| Compound | Space group | System | Method | Remark | Result | experimental value |
|---|---|---|---|---|---|---|
| CaSiF6 | Fm-3m | neutral Si vacancy, 32-atom cell | hybrid DFT (HSE06) | - | net spin magnetic moment per cell 4 μ_B; largest local magnetic moment (spin contribution) 0.602 μ_B | - |
| beta-O3Te | - | Mn_{Te} center, 25% Mn doping | r2SCAN+rVV10 | - | net spin magnetic moment per cell 1 μ_B; largest local magnetic moment (spin contribution) 2.042 μ_B | - |
| Co2Fe6Mn | R-3, #148 | - | MS0 | doubtful: it includes the strain energy of another functional's geometry | Fe2Co–Fe2Mn mixing energy (P-3m1 endmembers as reference) 8.837 meV/atom | - |
| AlGdNi | P-62m, #189 | (10-10) facet, d_slab = 5.9 Å | hybrid DFT (HSE06) | doubtful: it includes the strain energy of another functional's geometry | surface energy 1.4 J/m^2 | - |
| C4Ta2WZr | P-1, #2 | - | DFT (PBEsol) | doubtful: it relaxed to a cell whose proportions differ from the given one's by over 8% | volume 11 Å^3/atom | - |
| tetragonal BiClO | - | free-standing 2D crystal, number of layers: 1 | DFT-LDA | - | cleaving energy 0.4 J/m^2 | - |
| FeSi | Pm-3m, #221 | - | DFT (PBEsol) | - | calculated electronic band gap 0.0 eV | FeSi (cubic, P213): band gap = 0.06 eV (approximate, below 100 K; gap closes at higher temperature) |
| N3Ta2W | P-6m2, #187 | (11-20) facet, d_slab = 7.3 Å | hybrid DFT (HSE06) | doubtful: it includes the strain energy of another functional's geometry | surface energy 2.7 J/m^2 | - |
| ordered Ag2Te0.5Se2.5 | I4/m, #87 | (110) facet, d_slab = 6.2 Å | hybrid DFT (HSE06) | - | mean density of states in a window of roughly ±0.2 eV centred on E_F 0.485 states/eV per atom | - |
| chalcopyrite CuInSe2 | I-42d, #122 | Pb_{Cu} center, on 1 of 8 sublattice sites | DFT (PBEsol) | - | calculated HOMO-LUMO gap 0.000 eV | - |
| AuInTe2 | Pccm, #49 | - | PBEsol+D4 | doubtful: it relaxed to a cell whose proportions differ from the given one's by over 8% | bulk modulus B_0 27 GPa | - |
| ScSbSe3 | P21/m | sheet, 1 layer | r2SCAN+D3(BJ) | - | cleaving energy 0.3 J/m^2 | - |
| antiperovskite InNNi3 | - | Cd_{In} center, on 1 of 8 sublattice sites | r2SCAN+SOC | - | mean density of states in a window of roughly ±0.4 eV centred on E_F 0.443 states/eV per atom | - |
| ordered Hf0.5Ti0.5NiSi0.25Ge0.75 | Cm, #8 | - | hybrid DFT (HSE06) | - | density 8.419 g/cc; mean nearest-neighbor separation 2.422 Å; unit-cell parameter a 13.36 Å; unit-cell edge length b 4.019 Å; unit-cell edge length c 6.961 Å; lattice angle β of the conventional cell 100.0 ° | - |
| Hg3SSeTe | Imm2, #44 | As_{S} center, on 1 of 5 sublattice sites | r2SCAN+D3(BJ)-ATM | doubtful | net spin magnetic moment per cell 0.500 μ_B; largest local magnetic moment (spin contribution) 0.098 μ_B | - |
| CdF2 | P42/mnm, #136 | (110) facet, d_slab = 18.1 Å | BEEF-vdW | - | ionization potential 8.3 eV | CdF2 (Fm-3m): ionisation energy = 11.7 eV (photoemission threshold, Ar-sputtered and annealed surface, UPS) |
| IrCu7 | Fm-3m | neutral Cu-on-Ir antisite, 32-atom cell, Cu-rich | DFT (r2SCAN) | - | formation enthalpy 0.1 eV | - |
| CoCrTi2 | P4/mmm, #123 | (110) facet, d_slab = 8.4 Å | DFT (PBEsol) | - | mean density of states in a window of roughly ±0.2 eV centred on E_F 1.089 states/eV per atom; spin polarisation of the electronic states near the Fermi level -24.81 %; largest local magnetic moment (spin contribution) 2.057 μ_B | - |
| GaPdSc | - | (001)-cut slab, ~8 Å thick, outermost Ga replaced by Si | optPBE-vdW | - | mean density of states in a window of roughly ±0.2 eV centred on E_F 0.587 states/eV per atom | - |
| NpSb2Y | P4/mmm, #123 | - | HISS | - | calculated electronic band gap 0.0 eV | - |
| InS2Te | R-3m, #166 | (11-20) facet, d_slab = 3.8 Å | HSEsol | doubtful | calculated electronic band gap 0.5 eV | - |
| CCrMn2 | Cmcm, #63 | - | MACE-MPA-0 (machine-learned potential) | - | modulus of rigidity (Hill average) 97.97 GPa; Young's modulus (Voigt–Reuss–Hill average) 254.6 GPa; Poisson's ratio (Voigt–Reuss–Hill average) 0.299; longitudinal sound velocity v_l (polycrystalline) 6.595 km/s; transverse elastic wave velocity in the polycrystal 3.530 km/s; Debye temperature from elastic wave velocities 560.5 K | - |
| Ti2Co2Cu | P4/mbm | (100) surface, 6.7 Å film | DFT (r2SCAN) | - | mean nearest-neighbor separation 2.412 Å; vertical distance between the film's topmost and bottommost nuclei 5.293 Å; shortest interatomic distance 2.309 Å | - |
| Pt5SnSb | P4/mmm | Si substituting for Sb, 1 in 4 | DFT (r2SCAN) | - | unit-cell parameter a 4.023 Å; unit-cell edge length c 7.444 Å; ⟨d_NN⟩ (dopant site, 8-fold coordination) 2.520 Å; relative change in volume per atom -2.167 % | - |